Task: estimate the rev-vdW-DF2 result for the band of the antisymmetric Ru-N stretch of NH2 bonded to two Ru (2 modes per cell) at the reacting site after the step N2H4 → NH2* + NH2* (N2H4 dissociates at its N-N bond) on bare Ru(0001) surface (1.0 nm² surface cell) (remark: the product may have lower forms).
Answer: mean bond length ⟨r⟩ of the stretching bonds 2.116 angstrom

Task: estimate the PBEsol on HSE06 geometries result for a Mn-on-Hf substitution (MnHf) in HfSiO4 (space group I41/amd, no. 141) (charge 0, spin 3/2, about C2v symmetry, nucleus: Si with 4 O at 1.63 to 1.64 Å, 3.68 Å from the atom with the most spin, mean of 2 alike).
Answer: Voronoi spin population of the atom 0.004 electrons

Task: estimate the r2SCAN+rVV10 result for an α-In2Se3-type monolayer of AlGaSeTe2 with Te-Al-Se-Ga-Te stacking from the bottom (relaxed from a polar seed structure with metal-anion tetrahedra below and octahedra above) (remark: not checked against measurements; the polar form is unstable; another form is lower than the polar one).
Answer: Ev(Γ) vs. top-surface vacuum level -5.698 eV and CBM at M vs. vacuum (top surface) -4.861 eV

Q: What does RPBE give for bulk diffusion of Zn in Cu (remark: the same calculation in r2SCAN missed its lab check)?
A: The migration energy of the Zn–vacancy pair on Cu sites is 0.70 eV.

Q: What does r2SCAN+rVV10//rev-vdW-DF2 give for Ir(CH2CHCH2)(CO)3 adsorbed on Ir(211) precovered with 2.2 CH2CHCH2 per nm² (1.82 nm² cell) (remark: the same calculation in rev-vdW-DF2 missed its lab check on clean surfaces; it may split as it lands; an adsorbed state may be short-lived)?
A: The ΔΔE_ads vs. clean surface (positive = weaker binding) is 0.77 eV.

Q: What does r2SCAN with semicore states give for an O atom (bonded to 2 In and 2 Ga at 1.89 to 2.22 Å) in amorphous oxide of In and Ga in the atomic ratio 1:1 (undefected host, quenched structure no. 7) (remark: such values missed their lab check; a learned potential made the glass)?
A: The ¹⁷O NMR quadrupolar coupling parameter C_Q is -1.76 MHz.

Q: What does r²SCAN give for CoSi (space group P213, no. 198) (B20 structure, uniaxial tension along [100])?
A: The ε_trans (⊥ load, ⊥ [010]) at ε_axial = +15% is -2.9 %, the ε_trans (⊥ load, ⊥ [010]) at ε_axial = +17.5% is -3.3 %, the ε_trans (⊥ load, ⊥ [010]) at ε_axial = +20% is -3.6 %, the ε_trans (⊥ load, ⊥ [010]) at ε_axial = +22.5% is -4.0 %, the ε_trans (⊥ load, ⊥ [010]) at ε_axial = +25% is -4.5 % and the ε_trans (⊥ load, ⊥ [010]) at ε_axial = +27.5% is -5.0 %.

Q: What does r2SCAN on HSE06 geometries give for a Ca-on-Al substitution neighboring a Ge-on-Al substitution (CaAl–GeAl) in 2H-AlN (charge -1, spin 1/2, about C1 symmetry, nucleus: Ca with 5 N at 2.19 to 2.96 Å, part of the defect, 3.28 Å from the atom with the most spin) (remark: this charge is never the stable one)?
A: The eQV_zz/h for ⁴³Ca is -1.17 MHz and the Voronoi spin population of the atom is 0.001 electrons.

Task: estimate the HSE06 result for a Ti-on-Si substitution neighboring O in an interstitial position (Ti_Si–O_i) in 4H-SiC (4H polytype, charge -1, spin 1/2, on the quasi-cubic site of Si, about Cs symmetry, nucleus: Si with 4 C at 1.84 to 1.91 Å, 2.97 Å from the atom with the most spin, mean of 2 alike) (remark: this charge is never the stable one; sensitive to the k-mesh; rough, as it's sensitive to the k-mesh; the isotropic part lacks core polarization).
Answer: eigenvalue of A(²⁹Si) closest to zero -5.31 MHz, intermediate-magnitude principal value of the ²⁹Si hyperfine tensor -5.51 MHz and ²⁹Si A-tensor eigenvalue of greatest magnitude -11.2 MHz

Task: estimate the RPBE on r2SCAN geometries result for the recoil ejection of Fe from the surface of bare Fe(100) surface (Fe given momentum along the outward surface normal, 9 Fe-Fe bonds to the rest of the surface, no atom above it, 0.65 nm² cell, 0 K) (remark: the same calculation in r2SCAN missed its lab check on differences between elements' cohesive energies).
Answer: ΔE for removal of neutral Fe to infinity (all atoms frozen) 4.69 eV

Q: What does r2SCAN+rVV10 on rescaled r2SCAN geometries give for Cl in an interstitial position (Cl_i) in Au (space group Fm-3m, no. 225) (P_Cl2 = 1 bar, solid solution only, compounds not considered) (remark: not checked against measurements; the small cell strains the interstitial, raising its energy)?
A: The log10 of the chlorine solubility (atoms per host atom) at 100 °C is -45.0, the log10 of the chlorine solubility (atoms per host atom) at 400 °C is -26.9 and the log10 of the chlorine solubility (atoms per host atom) at 800 °C is -18.4.

Task: estimate the HSE06 ΔSCF on r2SCAN+rVV10 geometries result for a surface Ga atom (bonded to 3 N, and to O of the adsorbate; level with the adsorbate-free surface's top heavy atom) beside intact adsorbed HCOOH on bare GaN(10-10) surface (areal coverage of 1.01 per square nanometer) (remark: its lab check passed, but had no case like this; its calibration, in a metal, may not carry over; at best metastable, as a reacted form is lower).
Answer: Ga 2p3/2 BE (vs. E_vac of the adsorbate-free surface, one-point calibration to experiment) 1121.93 eV

Task: estimate the PBEsol on r2SCAN geometries result for an extra Au atom in OSG (SiCOH) in which one quarter of the bridges are CH2 (defect charge +3, EF at mid-gap, mean over cells (lowest-energy site in each)) (remark: not checked against measurements; the glass is a bond-switching model).
Answer: solution energy relative to bulk Au 9.54 eV and solution energy referenced to the isolated Au atom 5.80 eV

Q: What does rev-vdW-DF2 give for a 5-layer stack of BN in Ab Ba Cb Bc Cb stacking (site letters run upward through the stack, cations lowercase and anions uppercase) (remark: not checked against measurements; this method probably binds layers somewhat too strongly)?
A: The interlayer binding energy per interface is 21.21 meV/Å².

Q: What does rev-vdW-DF2 give for the band of the bend of OH bonded to Mo (mixed with the Hf-O stretch of O bonded to Hf and Mo; one mode per cell) at the reacting site after the step O-MoO2Cl* + H2O → O-MoO2(OH)* + HCl (earlier: MoO2Cl2 binds at O-H and loses Cl as HCl) on hydroxylated monoclinic HfO2(-111) slab carrying 2.3 bridging and 2.3 terminal OH groups per square nanometer (1.3 nm² surface cell) (remark: not checked against measurements; the product may have lower forms)?
A: The out-of-plane IR intensity per cell is 130 km/mol.

Q: What does r2SCAN+rVV10//rev-vdW-DF2 give for PF3 adsorbed on the Rh(100) surface (remark: the same calculation in rev-vdW-DF2 missed its lab check)?
A: The E_ads (negative if bound) is -2.31 eV and the formation energy w.r.t. HF(g) + PH3(g) + H2(g) is -3.71 eV.

Task: estimate the r2SCAN on HSE06 geometries result for a F-on-O substitution neighboring a P-on-Si substitution (FO–PSi) in zircon-type ZrSiO4 (charge -1, spin 1/2, about C1 symmetry, nucleus: Zr with 7 O at 2.14 to 2.33 Å and 1 F at 2.18 Å, with the most spin) (remark: this charge is never the stable one).
Answer: Voronoi spin population of the atom 0.345 electrons

Q: What does LDA give for rock salt Al0.67Sc0.33N with Si on 4.17% of the cation sites and C on 4.17% of the anion sites (stress-free, one quasi-random Al30Sc16Si2C2N46 cell) (remark: the same calculation in r2SCAN+rVV10 missed its lab check)?
A: The ΔE vs. wurtzite (B4) is 52.4 meV per formula unit.

Task: estimate the r2SCAN with semicore states result for an In atom (bonded to 5 O at 2.09 to 2.24 Å) in amorphous oxide of In and Zn in the atomic ratio 1:1 (undefected host, quenched structure no. 7) (remark: such values missed their lab check, which had only other elements; a learned potential made the glass).
Answer: ¹¹⁵In NQCC (C_Q) 253 MHz

Task: estimate the optB86b-vdW on r2SCAN geometries result for Si hopping between interstitial positions in W (space group Pm-3n, no. 223) (remark: not checked against measurements).
Answer: formation energy of the highest transition state for Si migration, referenced to bulk Si 5.28 eV

Task: estimate the r²SCAN result for wurtzite GaN with Mg on 8.33% of the cation sites and Si on 8.33% of the cation sites ((0001) film at +2% biaxial strain, one quasi-random Ga40Mg4Si4N48 cell, single domain) (remark: the same calculation in r2SCAN+rVV10 missed its lab check).
Answer: clamped-film piezoelectric coefficient d33,f along the film normal 3.01 pm/V

Task: estimate the DD-RSH-CAM result for Ag in an interstitial position (Ag_i) in normal spinel MgAl2O4 (remark: a lower state may be missing; less sure for a partly filled d or f shell; the host's gap may be too wide; this method missed its lab check).
Answer: ε(3+/2+) − Ev 1.86 eV, Ec − ε(3+/2+) 7.37 eV, ε(2+/1+) − Ev 2.60 eV, Ec − ε(2+/1+) 6.64 eV, ε(1+/1-) − Ev 8.10 eV and Ec − ε(1+/1-) 1.14 eV

Task: estimate the LAK ΔSCF on r2SCAN geometries result for the O atom (of those within 4 Å) whose 1s level changes most at an O vacancy holding one H (charge +1) in amorphous In-Ga-Zn oxide (In:Ga:Zn = 2:3:1) (remark: not checked against measurements; a learned potential made the glass; some sites include a lasting rearrangement of the glass).
Answer: 1-standard-deviation spread of the O 1s XPS chemical shift over 24 sites 0.36 eV

Q: What does ωB97M-V//ωB97X-D3(BJ) give for gaseous Re(CH3CH(CH3)O)F5?
A: The ground-state multiplicity is 2.

Q: What does r2SCAN+rVV10 give for the band of the symmetric C-H stretch of CH3 bonded to C (2 modes per cell) at the reacting site before the step O-AlMe(OiPr)* + H2O → O-Al(OH)(OiPr)* + CH4 (earlier: AlMe2(OiPr) monomer binds at O-H and loses Me as CH4) on a-InGaZnO4 surface at a coverage of 6.9 OH/nm² (1.2 nm² surface cell) (remark: one small patch, and a learned potential made the glass)?
A: The mean bond length ⟨r⟩ of the stretching bonds is 1.094 angstrom and the Cartesian force constant of the bonded pair projected onto the bond axis is 29.7 eV/Å².

Q: What does DD-r2SCAN give for In on Zn's site next to a vacancy of Se in zinc-blende ZnSe (space group F-43m) (in its lowest form at each charge) (remark: the pair may not be bound; not checked against measurements)?
A: The min eig(Pij), elastic dipole tensor, q = +3, EF − E_VBM = 0 (positive for expansion) is 16.5 eV, the median eigenvalue of Pij for q = +3 and EF = Ev (positive = lattice expansion) is 16.8 eV and the highest principal component of the elastic dipole tensor, P_max (charge state +3, Fermi level at the valence band maximum, positive for expansion of the host) is 16.8 eV.

Task: estimate the r2SCAN with HSE06 band edges result for Ni in an interstitial position (Ni_i) in sphalerite (ZnS) (under the most favourable growth conditions for the dopant, Δμ_Ni = 0 eV relative to the elemental phase) (remark: a lower state may be missing; not checked against measurements).
Answer: defect formation energy ΔHD,q (q = +2, EF = EV) -0.13 eV, defect formation energy ΔHD,q (q = +1, EF = EV) 0.47 eV, defect formation energy ΔHD,q (q = 0, EF = EV) 2.15 eV and formation energy with the Fermi level at midgap 2.15 eV

Task: estimate the RPBE on r2SCAN geometries result for Pd migration by the vacancy mechanism in IrAl (space group Pm-3m) (on Al's site, paired with a vacancy of Al) (remark: not checked against measurements; activation energies built on it missed their lab check).
Answer: Em (3D) 2.96 eV and highest saddle-point energy for solute jumps, relative to the most stable solute–vacancy pair 2.96 eV

Q: What does r2SCAN + T-matrix and Boltzmann transport give for a F-on-P substitution (FP) in cubic BP (charge state -1, 1 unpaired electron, off-center F, free-carrier scattering neglected, defect concentration 1×10²⁰ cm⁻³) (remark: this method missed its lab check on dopants that give free carriers; leaves out scattering by the defect's spin or reorientation)?
A: The average mass-only phonon-defect scattering rate at 1.5 THz is 0.0050 ns⁻¹, the average mass-only phonon-defect scattering rate at 2 THz is 0.016 ns⁻¹, the average mass-only phonon-defect scattering rate at 3 THz is 0.083 ns⁻¹, the average mass-only phonon-defect scattering rate at 4 THz is 0.28 ns⁻¹, the average mass-only phonon-defect scattering rate at 6 THz is 1.8 ns⁻¹ and the average mass-only phonon-defect scattering rate at 8 THz is 8.9 ns⁻¹.

Task: estimate the HSE06 on r2SCAN geometries result for Si2N2O (space group Cmc21) (sinoite structure, axes c < b < a, in shear on (100) along [001], other stresses relaxed) (remark: on a coarse k-mesh that may miss the band edges).
Answer: Eg at σ_max(r2SCAN) 5.08 eV

Q: What does ωB97M-V//ωB97X-D3(BJ) give for the polar dissociation of an isolated Ru(PF3)5 molecule to Ru(PF3)4⁺ and PF3⁻ by electron impact (remark: not checked against measurements; the double hybrid and the other functionals disagree)?
A: The 0 K thermochemical limit for the reaction is 9.59 eV.

Q: What does r²SCAN give for a Tc-on-Ge substitution (TcGe) in rutile GeO2 (spin state with total moment 1 μB for defect charge +2 and 2 μB for defect charge +1) (remark: such barriers missed their lab check, and real ones can be far lower)?
A: The classical electron-capture energy barrier from the crossing of the configuration-coordinate curves, initial charge +2 is 1.05 eV, the Marcus electron-capture barrier, q = +2 is 1.18 eV, the classical barrier to hole trapping by the defect in charge state +1, from configuration-coordinate curves is 0.14 eV and the Eb (Marcus), hole capture, q = +1 is 0.14 eV.